O vacancy near the interface of m-ZrO$_{2}$(001) on a-SiO$_{2}$, 0.6 Å into the amorphous SiO2 from interface 1, at a site bonded to 1 Si + 1 Zr by DFT-HSE06 (remark: one site in one model; one charge is only metastable; this method missed its lab check) => ε(-1/-2) − E$_{VBM}$ (monoclinic ZrO$_{2}$) 5.62 eV, ε(-1/-2) below the conduction band minimum of monoclinic ZrO$_{2}$ -0.42 eV, Fermi level above the amorphous SiO$_{2}$ VBM at which charge states -1 and -2 have equal formation energy 6.16 eV, energy from the -1/-2 transition level up to the amorphous SiO$_{2}$ CBM 1.31 eV